Simulation summary

HfO2 (Pca21), F on O's site next to Mg on Hf's site, charge 0, spin 1/2, on the O site with 3 Hf at a mean 2.10 Å, about C1 symmetry, nucleus: Hf with 7 O at 2.02 to 2.24 Å, 2.24 Å from the atom with the most spin | PBEsol on HSE06 geometries (remark: this charge is never the stable one; the electron may be partly the host's own; the isotropic part lacks core polarization) | isotropic hyperfine coupling constant of ¹⁷⁷Hf: -12.6 MHz | axial part (A∥ − A_iso)/2 of the ¹⁷⁷Hf hyperfine tensor: 0.03 MHz